formula  symmetry  method  result
Al5P3Sb2  Imm2  r2SCAN meta-GGA  volume 24 Å³/atom
HfNi2P2  No. 164  r2SCAN meta-GGA  lowest optical phonon at the zone centre (negative if imaginary) 138.3 cm⁻¹